{"formula": "Ta5IrSi2", "sg": "I4/mcm", "xc": "DFT (r2SCAN)", "formation energy [eV per atom]": -0.56}
{"formula": "Mg₃VO₂N₂", "sg": "R3̄m", "xc": "DFT (r2SCAN)", "formation energy [eV per atom]": -2.09}
{"formula": "Fe₂Ir", "sg": "Cmcm", "xc": "DFT (r2SCAN)", "formation energy [eV per atom]": -0.16}
{"formula": "MgAl(BO₃)(CO₃)", "sg": "R3", "xc": "r²SCAN+rVV10", "formation energy [eV per atom]": -2.60}